First-principles data

crystal; case; method; remark; isotropic part of the ⁷⁵As hyperfine interaction [MHz]; ⁷⁵As anisotropic HFCC (A∥ − A_iso)/2 [MHz]
zinc-blende gallium arsenide; Si_Ga–V_As, charge +1, spin 1/2, about Cs symmetry, nucleus: As with 4 Ga at 2.44 to 2.50 Å, 6.13 Å from the atom with the most spin, mean of 2 alike; HSE; "this charge is never the stable one; the isotropic part lacks core polarization; in a test radical the isotropic part was over 25% off the all-electron value"; 66.7; 10.9